DFT results

| formula | symmetry | system | method | remark | substitution energy E$_{sub}$ [eV] |
|---|---|---|---|---|---|
| LaAu3Ge | P1 | Sb substituting for Ge, 1 in 7 | BLYP | doubtful: it includes the strain energy of another functional's geometry | 0.32 |
| SrCa$_{2}$ZnO$_{4}$ | No. 63 | Al$_\text{Zn}$ defect, on 1 of 4 sublattice sites | r2SCAN | - | -1.37 |
| Zn8S5Se3 | Pmm2 | Ga substituting for Zn (site 4 of 5), 1 in 16 | r²SCAN+SOC | doubtful: it includes the strain energy of another functional's geometry | 1.84 |
| NbSe$_{2}$ | No. 187 | Si$_\text{Se}$ defect (site 4 of 4), on 1 of 24 sublattice sites | rVV10 | - | 2.43 |
| Rb$_{2}$K$_{2}$HgP$_{2}$ | No. 166 | S$_\text{P}$ defect, on 1 of 8 sublattice sites | r2SCAN | - | -0.67 |
| wurtzite MgTe | - | Fe$_\text{Mg}$ defect, on 1 of 24 sublattice sites | LDA | doubtful: it includes the strain energy of another functional's geometry | 3.18 |
| YHfGe | P4/nmm | Sc substituting for Hf, 1 in 8 | mBEEF | doubtful: it includes the strain energy of another functional's geometry | -0.04 |
| ordered Hf$_{0.75}$Ti$_{0.25}$SSe | No. 164 | Br$_\text{S}$ defect (site 2 of 2), on 1 of 12 sublattice sites | r²SCAN+D3(BJ) | - | 0.40 |
| bowieite (Rh$_{2}$S$_{3}$) | - | O$_\text{S}$ defect (site 1 of 2), on 1 of 24 sublattice sites | r2SCAN | - | 0.23 |
| Sc$_{2}$CoAl$_{8}$ | No. 123 | Nb$_\text{Sc}$ defect, on 1 of 8 sublattice sites | r²SCAN+SOC | - | 0.61 |
| AlP | P42/mnm | Se substituting for P, 1 in 32 | PET-OMAD-S (machine-learned potential) | - | -0.53 |
| MgPdCuO$_{4}$ | No. 74 | Au$_\text{Cu}$ defect, on 1 of 4 sublattice sites | r2SCAN | - | 2.70 |
| epsilon-TiO | - | Pt$_\text{Ti}$ defect (6-fold site), on 1 of 18 sublattice sites | HSE06 | - | 6.80 |
| BaAu$_{2}$GaSi | No. 67 | Ni$_\text{Au}$ defect (4-fold site), on 1 of 12 sublattice sites | HSE06 | - | 0.28 |
| HfSe$_{3}$ | No. 11 | Ag$_\text{Se}$ defect (site 2 of 3), on 1 of 24 sublattice sites | HSE06 | doubtful: it includes the strain energy of another functional's geometry | 0.66 |
| In2Ga3P4Sb | Cm | C substituting for P (site 4 of 4), 1 in 12 | GAM | - | 3.16 |
| Ca$_{2}$Bi$_{2}$O$_{7}$ | No. 74 | Mo$_\text{Bi}$ defect (site 2 of 2), on 1 of 8 sublattice sites | mBEEF | doubtful: it includes the strain energy of another functional's geometry | -4.69 |
| Ba$_{5}$Bi$_{2}$OSe | No. 123 | Sb$_\text{Se}$ defect, on 1 of 4 sublattice sites | mBEEF | doubtful: it includes the strain energy of another functional's geometry | 2.40 |
| Mg2C3 | C2/m | P substituting for C (5-fold site), 1 in 24 | LDA | doubtful: it includes the strain energy of another functional's geometry | 0.76 |
| CaNbPd$_{6}$ | No. 123 | La$_\text{Ca}$ defect, on 1 of 4 sublattice sites | PBEsol | doubtful | -0.98 |
| ordered CrSeCl$_{0.5}$I$_{0.5}$ | No. 25 | Br$_\text{I}$ defect, on 1 of 4 sublattice sites | r²SCAN+rVV10 | - | -0.54 |
| LaCoNiAs$_{2}$ | No. 67 | Ga$_\text{As}$ defect (4-fold site), on 1 of 12 sublattice sites | PET-MAD-S 1.6 (machine-learned potential) | - | 0.89 |
| Zr$_{2}$Co$_{6}$B | No. 225 | Ni$_\text{Co}$ defect, on 1 of 24 sublattice sites | r2SCAN | - | -0.26 |
| In3Al3P5As | P1 | Cd substituting for In (site 2 of 3), 1 in 6 | LDA | doubtful: it includes the strain energy of another functional's geometry | 1.11 |
| L12 TiPd$_{3}$ | - | Fe$_\text{Ti}$ defect, on 1 of 8 sublattice sites | PET-OMat-S (machine-learned potential) | - | 2.10 |
| Ca$_{3}$SiO | No. 74 | Br$_\text{Si}$ defect, on 1 of 6 sublattice sites | PBEsol | - | 0.68 |
| TiW$_{2}$AlC$_{2}$ | No. 194 | Si$_\text{Al}$ defect, on 1 of 8 sublattice sites | r2SCAN | - | 0.90 |
| Ni$_{2}$InO$_{4}$ | No. 141 | Cu$_\text{Ni}$ defect, on 1 of 8 sublattice sites | r2SCAN | doubtful | 1.10 |
| Ti5TaAl6 | Cmmm | V substituting for Ti (next to 8 Al, 1 Ta and 3 Ti), 1 in 15 | mBEEF | doubtful: it includes the strain energy of another functional's geometry | 0.40 |
| Heusler MgNi$_{2}$Sb | - | Pb$_\text{Sb}$ defect, on 1 of 8 sublattice sites | LDA | doubtful: it includes the strain energy of another functional's geometry | 0.58 |
| SnHgS$_{2}$ | No. 164 | Ge$_\text{Sn}$ defect, on 1 of 9 sublattice sites | LDA | - | 0.40 |
| ordered Hg$_{0.4}$Zn$_{0.6}$Se | No. 8 | Fe$_\text{Zn}$ defect (site 1 of 3), on 1 of 9 sublattice sites | PBEsol | - | 1.59 |